formula, system, functional, remark, pre-reaction coadsorption energy of the two molecules (negative values indicate binding) [eV]
"trimethylsilylated amorphous SiO₂ (2.1 OSi(CH3)3 nm⁻², 2.1 OH nm⁻²)", "etch step (*O)3Si(OSi(CH3)3) + HF(g) + HF(g) → (*O)3SiF + HF(g) + Si(CH3)3(OH)(g) (HF replacing OSi(CH3)3, with a second HF as the proton's relay), Si site, reactant r(Si-O) = 1.59, 1.61, 1.65, 1.65 Å, rupture of the 1.59 Å bond, A_cell = 1.45 nm²", HSE06-D3(BJ)//r2SCAN+rVV10 with a ωB97M-V cluster correction, not checked against measurements; one patch of a glass that a learned potential made; one site of one small amorphous model, -0.91
β-Si₃N₄(0001) with surface group densities of 6.0 nm⁻² for OH and 6.0 nm⁻² for NH, "etch step (*N)2(*NH)SiF + HF(g) + HF(g) → (*N)(*NH)SiF2 + *NH + HF(g) (HF breaking the Si-N back bond (to *N), with a second HF as the proton's relay), 1.50 nm² supercell", HSE06-D3(BJ)//r2SCAN+rVV10 with a ωB97M-V cluster correction, "not checked against measurements; the surface is metastable, as it has a lower form", -1.00